Computed values

## 2H β-GaSe, vanadium on the gallium site, 1 in 16
r2SCAN+D3(BJ) results
total magnetization of the cell: 2 Bohr magnetons
maximum site-projected spin moment: 1.921 Bohr magnetons

## monoclinic Ge₃SiC (Cm), phosphorus on the carbon site (next to 3 Ge and 1 Si), 1 in 6
BLYP results
D(E) averaged from about 0.4 eV below to about 0.4 eV above E_F: 0.116 states/eV per atom

## (010)-oriented monoclinic MgZn₃SeTe₃ surface (Cm), 6.4 Å film
LDA results
conduction band minimum below the vacuum level: 3.73 eV

## hexagonal yttrium nickel arsenide Y₂NiAs₂ (P6₃/mmc), scandium on the yttrium site, 1 in 12
PBEsol results
D(E) averaged from about 0.4 eV below to about 0.4 eV above E_F: 0.330 states/eV per atom

## (112̄0)-oriented trigonal intermetallic MgAu₂ZnAl surface (P3m1), 6.7 Å film
r2SCAN results
calculated bandgap: 0.00 eV

## La2YGaN (P4/mmm)
r2SCAN results
D(E) averaged from about 0.4 eV below to about 0.4 eV above E_F: 0.469 states/eV per atom

## Ga6AlP3As4 (Cm), neutral P vacancy (site 1 of 3), 42-atom cell, from the pure elements
PBEsol results
energy of formation: 3.22 eV

## orthorhombic molybdenum platinum germanide Mo₁₂PtGe₃ (Pmmm), gallium on the germanium site (site 2 of 2), 1 in 6
r2SCAN+SOC results
remark: doubtful: it includes the strain energy of another functional's geometry
substitution energy E_sub: -0.12 eV

## monoclinic W₄S₆TeSe (Pm)
optB88-vdW results
directionally averaged hole effective mass (harmonic mean): 0.807 m0

## tetragonal cerium nickel boride CeNiB₄ (I4/mmm), barium on the cerium site (21-fold site), 1 in 4
TM results
remark: doubtful: it includes the strain energy of another functional's geometry
substitution energy E_sub: 3.15 eV

## triclinic SrAs₂Se₄ (P1)
PBEsol results
formation energy from the elements: -0.59 eV atom⁻¹

## trigonal Ba₂SH₂ (P3̄m1)
TPSS results
m_e*: 0.72 m0

## (001)-oriented monoclinic calcium scandium copper selenide CaScCuSe₃ surface (P2₁/m), 16.9 Å film
HSE06 results
calculated bandgap: 1.35 eV

## Ag3Te (Pm-3m), Au substituting for Ag, 1 in 24
AM05 results
remark: doubtful: it includes the strain energy of another functional's geometry
substitution energy E_sub: 0.14 eV

## (112̄0)-oriented hexagonal intermetallic ScInAl surface (P6̄m2), 11.6 Å film
HSE06 results
D(E) averaged from about 0.2 eV below to about 0.2 eV above E_F: 0.429 states/eV per atom

## (001)-oriented tetragonal yttrium scandium nitride YScN₂ surface (I4₁/amd), 11.6 Å film
TASK results
conduction band minimum below the vacuum level: 1.88 eV